Calculated properties

CdTiBr3Cl3, ultrathin sheet
functional: DFT (PBEsol)
remark: doubtful: the cell and its end members may not have kept one structure
ΔE_mix vs. isostructural 2D CdTiCl6 and 2D CdTiBr6: -2.237 meV/atom

BN [P-6m2], sheet, 1 layer
functional: DFT-LDA
EA: 1.71 eV
observed: BN (cubic, F-43m): electron affinity = -0.3 eV

titanium(III) nitride, neutral Ti vacancy (VTi), 32 atoms per supercell
functional: DFT (PBE)
average outward movement of the atoms coordinating the defect site: 0.041 angstrom
largest host-atom relaxation distance: 0.064 angstrom

ScAl2N3 [P-3m1], (10-10) surface, 9.1 Å film
functional: DFT (PBE)
VBM depth below vacuum: 4.11 eV